## 4-atom Pd cluster on α-cristobalite SiO₂(101) with 4.9 F per 100 Å², most stable isomer not lying flat on the surface
r2SCAN+rVV10 results
shortest Pd-Pd distance in the cluster: 2.50 Å
nearest-neighbor distance to a surface O atom: 2.44 Å
Q_Bader of the cluster: 0.06 e
net spin magnetization of the cluster by Hirshfeld partitioning: 1.9 μ_B
adhesion energy relative to the free cluster frozen in its supported geometry (positive = bound): 1.04 eV

## a 6-atom Pd cluster on bare TiC(100), lowest flat-lying form
r2SCAN+rVV10 results
shortest Pd-Pd distance in the cluster: 2.78 Å
nearest-neighbor distance to a surface C atom: 1.98 Å
Q_Bader of the cluster: -1.09 e
net spin magnetization of the cluster by Hirshfeld partitioning: 0.0 μ_B
adhesion energy relative to the free cluster frozen in its supported geometry (positive = bound): 15.24 eV